Simulation summary

1. AsGaIn4P4 in I-4m2: PBEsol (remark: without LO-TO splitting) ω_max(Γ) 334 1/cm
2. scandium ruthenium phosphide Sc6RuP2 in P31m: r2SCAN a-axis length 7.193 angstrom, length of lattice vector c 3.862 angstrom
3. SSe7Sn3Zr in P1, N_Se center (site 1 of 7), 1 in every 14 substituted: r²SCAN+D3(BJ) (remark: doubtful: it relaxed to a cell whose proportions differ from the given one's by over 8%) substitution energy E_sub 1.7 eV
4. La2S2ScTe2 in I4/mmm, N_i^{0} center, 35 atoms/cell: LDA density of states N(E) averaged over approximately EF ± 0.4 eV 0.356 states/eV per atom